DFT (r2SCAN) run on cubic NTi (Fm-3m), strained along the (111) plane normal, no lateral cell relaxation (remark: not checked against measurements; approximate; only a few wavevectors were tested) finished: critical true stress σ_c (phonon instability occurs first) = 51.8 GPa, critical engineering tensile strain ε_c for the first lattice instability = 12.0 %